First-principles data

Pd2Sn3 (space group P63/mmc); mBEEF; E_f: -0.55 eV per atom
ordered Ti2HfIr2CoAl1.5Ga0.5 (space group Fmm2); OFR2; N(E) within ~0.4 eV of EF: 0.717 states/eV per atom
(10-11)-oriented Ru2Rh surface (space group P-3m1), 9.2 Å film; DFT-r2SCAN; ⟨dNN⟩: 2.600 Å; height difference between the highest and lowest nuclei in the film: 8.512 Å; minimum distance between any two atoms: 2.564 Å
Bi2SSe2 (space group C2/m), germanium dopant on a bismuth site, 1 in 14; GW (G0W0 from r²SCAN) (remark: doubtful); calculated largest gap near EF: 0.258 eV